DFT (r2SCAN) run on Ti diffusion along the (11-22)[1-100] symmetric tilt grain boundary in hcp Ru (remark: this method missed its lab check) finished: diffusion barrier of the Ti_RuV_Ru pair along [1-100] = 2.00 eV, diffusion barrier of the Ti_RuV_Ru pair along [11-2-3] = 1.43 eV